{"compound": "Y3P2Te", "space_group": "P63/mmc", "method": "r²SCAN+rVV10", "EFG Vzz (P) [×10²¹ V/m²]": 0.66, "(Vxx − Vyy)/Vzz at the P site": 0.00, "EFG Vzz (Te) [×10²¹ V/m²]": 5.31, "(Vxx − Vyy)/Vzz at the Te site": 0.00}
{"compound": "F6In2SnZn", "space_group": "#148", "method": "r²SCAN", "EFG Vzz (Zn) [×10²¹ V/m²]": -2.50, "(Vxx − Vyy)/Vzz at the Zn site": 0.00, "magnitude of e²qQ/h at the Zn site [MHz]": 7.38, "maximum zinc nuclear quadrupole resonance (NQR) frequency [MHz]": 2.21, "EFG Vzz (In) [×10²¹ V/m²]": -15.7, "(Vxx − Vyy)/Vzz at the In site": 0.00}
{"compound": "KAc2(IO6)(O2)", "space_group": "P2/m", "method": "r²SCAN", "EFG Vzz (K) [×10²¹ V/m²]": 2.61, "(Vxx − Vyy)/Vzz at the K site": 0.09, "magnitude of e²qQ/h at the K site [MHz]": 3.81, "maximum potassium nuclear quadrupole resonance (NQR) frequency [MHz]": 1.91, "EFG Vzz (Ac) [×10²¹ V/m²]": -7.90, "(Vxx − Vyy)/Vzz at the Ac site": 0.77}
{"compound": "Au6Ba12N", "space_group": "#148", "method": "r²SCAN", "EFG Vzz (N) [×10²¹ V/m²]": -0.10, "(Vxx − Vyy)/Vzz at the N site": 0.00, "magnitude of e²qQ/h at the N site [MHz]": 0.050, "maximum nitrogen nuclear quadrupole resonance (NQR) frequency [MHz]": 0.037}
{"compound": "GePt9Ti2", "space_group": "#123", "method": "r²SCAN", "EFG Vzz (Ti) [×10²¹ V/m²]": 0.14, "(Vxx − Vyy)/Vzz at the Ti site": 0.00, "magnitude of e²qQ/h at the Ti site [MHz]": 0.830, "maximum titanium nuclear quadrupole resonance (NQR) frequency [MHz]": 0.178, "EFG Vzz (Ge) [×10²¹ V/m²]": 1.59, "(Vxx − Vyy)/Vzz at the Ge site": 0.00}
{"compound": "Be2BiF8Rb", "space_group": "#155", "method": "r²SCAN", "EFG Vzz (Rb) [×10²¹ V/m²]": 5.55, "(Vxx − Vyy)/Vzz at the Rb site": 0.00, "magnitude of e²qQ/h at the Rb site [MHz]": 17.9, "maximum rubidium nuclear quadrupole resonance (NQR) frequency [MHz]": 8.96, "EFG Vzz (Bi) [×10²¹ V/m²]": -11.3, "(Vxx − Vyy)/Vzz at the Bi site": 0.00}
{"compound": "ordered Hf0.5Zr1.5Sb", "space_group": "#115", "method": "r²SCAN", "EFG Vzz (Hf) [×10²¹ V/m²]": 4.23, "(Vxx − Vyy)/Vzz at the Hf site": 0.00, "magnitude of e²qQ/h at the Hf site [MHz]": 345, "maximum hafnium nuclear quadrupole resonance (NQR) frequency [MHz]": 73.8, "EFG Vzz (Sb) [×10²¹ V/m²]": -2.11, "(Vxx − Vyy)/Vzz at the Sb site": 0.76}
{"compound": "ordered Ba0.5Ca0.5PdGa", "space_group": "#164", "method": "r²SCAN", "EFG Vzz (Ga) [×10²¹ V/m²]": 11.9, "(Vxx − Vyy)/Vzz at the Ga site": 0.00, "magnitude of e²qQ/h at the Ga site [MHz]": 49.3, "maximum gallium nuclear quadrupole resonance (NQR) frequency [MHz]": 24.6}
{"compound": "RhO(PO4)", "space_group": "C2/c", "method": "r²SCAN", "EFG Vzz (Rh) [×10²¹ V/m²]": 5.39, "(Vxx − Vyy)/Vzz at the Rh site": 0.43, "EFG Vzz (P) [×10²¹ V/m²]": 0.52, "(Vxx − Vyy)/Vzz at the P site": 0.37}
{"compound": "Sr2SnSe3F2", "space_group": "Pnma", "method": "r²SCAN", "EFG Vzz (Sr) [×10²¹ V/m²]": 3.65, "(Vxx − Vyy)/Vzz at the Sr site": 0.11, "magnitude of e²qQ/h at the Sr site [MHz]": 26.9, "maximum strontium nuclear quadrupole resonance (NQR) frequency [MHz]": 4.48, "EFG Vzz (Sn) [×10²¹ V/m²]": -13.3, "(Vxx − Vyy)/Vzz at the Sn site": 0.42}
{"compound": "Sr3Ag2Fe2O5Se2", "space_group": "I4/mmm", "method": "r²SCAN", "EFG Vzz (Ag) [×10²¹ V/m²]": -2.38, "(Vxx − Vyy)/Vzz at the Ag site": 0.00, "EFG Vzz (Fe) [×10²¹ V/m²]": 4.24, "(Vxx − Vyy)/Vzz at the Fe site": 0.00, "EFG Vzz (Se) [×10²¹ V/m²]": 17.6, "(Vxx − Vyy)/Vzz at the Se site": 0.00}
{"compound": "hexagonal perovskite Ba3LaO9Ru2", "method": "r²SCAN", "EFG Vzz (La) [×10²¹ V/m²]": -8.89, "(Vxx − Vyy)/Vzz at the La site": 0.00, "magnitude of e²qQ/h at the La site [MHz]": 44.3, "maximum lanthanum nuclear quadrupole resonance (NQR) frequency [MHz]": 9.49, "EFG Vzz (Ru) [×10²¹ V/m²]": -10.1, "(Vxx − Vyy)/Vzz at the Ru site": 0.07}